NaBiTe2 in R-3m
functional: r²SCAN
band gap E_g neglecting spin-orbit coupling (r2SCAN): 1.43 eV

Sr2MgPuO6 in P2_1/c, monoclinic
functional: r2SCAN+U
average volume per atom: 14 A^3/atom

TeSe2 in P1, triclinic
functional: r2SCAN+rVV10
energy separation between the two highest valence bands: 0.02 eV

MoPt6Zn in P4/mmm, tetragonal
functional: r2SCAN + spin-orbit coupling
magnetic anisotropy energy density: 0.66 MJ/m³
magnetocrystalline anisotropy (MCA): 0.50 meV per magnetic atom

ZrSn(BO3)2 in R-3, rhombohedral
functional: r²SCAN
average volume per atom: 12 A^3/atom

Rb2NiMnCl6 in R-3m, rhombohedral
functional: r2SCAN+U+rVV10 shifted to the HSE06 gap
refractive index n (λ → ∞): 1.79
electronic dielectric constant: 3.20
refractive index at a wavelength of 589 nm: 1.83
long-wavelength birefringence: 0.013
birefringence value (Δn) at λ = 589 nm: 0.014
V-number: 23

Pr6Pd13Cd4 in Im-3m, cubic
functional: r²SCAN
ω_p: 2.81 eV
root mean square (RMS) electron velocity on the Fermi surface: 4.63 ×10⁵ m/s
product of resistivity and mean free path: 29.8 ×10⁻¹⁶ Ω m²

Pb2SnCl8 in C2/m, monoclinic
functional: r2SCAN+rVV10 shifted to the HSE06 gap
n(589 nm) at 33° from c: 2.08
refractive index at 589 nm for light polarized along b: 2.09
refractive index n at 14° from [100] (λ = 589 nm): 2.14

LaMgCuSn2 in I-4m2
functional: r²SCAN
N(E_F) with SOC: 0.51 per eV per atom

Ni2SbTe in Pbcm
functional: r²SCAN
Ni 3d projected DOS at the Fermi level (states/eV per Ni atom): 0.54
Sb 5s projected DOS at the Fermi level (states/eV per Sb atom): 0.093
Sb 5p projected DOS at the Fermi level (states/eV per Sb atom): 0.37
Te 5s projected DOS at the Fermi level (states/eV per Te atom): 0.058
Te 5p projected DOS at the Fermi level (states/eV per Te atom): 0.34

ordered ScTe0.5Se0.5 in P-6m2, hexagonal
functional: r²SCAN
Sc 3d electron count per atom (filled states): 2.0
occupied Sc 3d band centre relative to E_F: -2.77 eV
Te 5s electron count per atom (filled states): 1.7
occupied Te 5s band centre relative to E_F: -12.83 eV
Te 5p electron count per atom (filled states): 4.7
occupied Te 5p band centre relative to E_F: -4.46 eV

HfTi2Ni2 in P4/mbm, tetragonal
functional: r²SCAN
N(E_F) with SOC: 0.95 per eV per atom
cohesive energy with SOC: 5.17 eV/atom